Computed values

DFT-PBE predicts that NbW3C4 [Imm2] (+3% biaxial strain in the (100) plane) has a density of states within about 0.2 eV of the Fermi level of 0.388 states/eV per atom, an energy relative to the unstrained cell of 43.69 meV/atom and a mean in-plane stress, positive in tension of 20.98 GPa.

HSE06@PBE gives 2H-SeZn a computed smallest direct gap of 2.370 eV. Experiment gives SeZn (P63mc) a band gap of 2.8 eV (wurtzite, 300 K, direct).